{"compound": "Na3Bi", "space_group": "P-3c1", "system": "Ge substituting for Bi, 1 in 6", "method": "r2SCAN+D3(BJ)-ATM", "remark": "doubtful: differences from other cells or methods may come from unequal k-meshes, smearings or other settings", "maximum local spin moment [Bohr magnetons]": 0.378}